Computed values

monoclinic CrIn₂KCl₆ [P2₁/c] was studied in r²SCAN+U+rVV10, where its on-site magnetic moment m_Cr equals 2.74 Bohr magnetons.

Within r²SCAN+U+rVV10, Rb2NiBr4Cl2 [I4/mmm] is found to have an on-site magnetic moment m_Ni of 1.04 Bohr magnetons, an on-site magnetic moment m_Br of -0.10 Bohr magnetons and an on-site magnetic moment m_Cl of -0.07 Bohr magnetons.

Within r²SCAN, ZrTi3Fe4 [P4/mmm] is found to have an on-site magnetic moment m_Zr of -0.48 Bohr magnetons and an on-site magnetic moment m_Fe of 2.01 Bohr magnetons.

CsAgPu2S4 [Cmcm] was studied in r²SCAN+rVV10, where its on-site magnetic moment m_Pu equals 4.75 Bohr magnetons.